First-principles data

formula, system, method, remark, E_vac at the face with positive polarisation charge referenced to E_vac at the face with negative polarisation charge [eV]
"slab model of the orthorhombic Pca21 Hf0.5Zr0.5O2 (001) surface (free-standing, 6 cation layers)", "after uptake of 1 HF on each of the two surfaces of a 26 Å² cell, polar axis [001], Hf and Zr occupying alternate planes, face polarity assigned from the original cut", r²SCAN+rVV10, "not checked against measurements; the film left that phase as it relaxed, and what it became depends on the search; sensitive to the arrangement of H", -0.36
"slab model of the orthorhombic Pca21 HfO2 (101) surface (free-standing, 8 cation layers)", "polar c direction, ε_∥ = +1.5% (biaxial), both faces bare", LDA on r²SCAN+rVV10 geometries, not checked against measurements; it may have no barrier to the lower form; only metastable, -1.48
"unsupported w-AlN(0001) film (P6_3mc, 2 cation layers)", "2×2 slab, F⁻ on the positive side and H⁺ on the negative side, each at a coverage of 3 per 33 Å²", r²SCAN on r²SCAN+rVV10 geometries, not checked against measurements; sensitive to the arrangement of H, 3.09
"unsupported w-ZnO(0001) film (P6_3mc, 6 cation layers)", "2×2 slab, F⁻ on the positive side and H⁺ on the negative side, each at a coverage of 1 per 36 Å²", PBEsol on r²SCAN+rVV10 geometries, "not checked against measurements; unsure, as the film's gap is nearly or fully closed in r2SCAN+rVV10; sensitive to the arrangement of H", -2.05